Calculated properties

AlCuTa₂ (I4/mmm, tetragonal)
functional: DFT-HSE06
B0: 174 GPa

CaLiPb (I4/mmm)
functional: PET-OMAD-S (machine-learned potential)
second-order elastic constant C44: 14.23 GPa
νH: 0.294
speed of sound (longitudinal, polycrystalline): 2.988 km/s
polycrystalline transverse sound velocity: 1.615 km/s
Debye temperature from elastic constants: 180.6 K